## Heusler Co2MnGa (space group Fm-3m)
DFT-r2SCAN results
colour CIELAB (L*): 76
colour CIELAB (a*): 0.00
colour CIELAB (b*): -6
colour CIELAB (C*): 6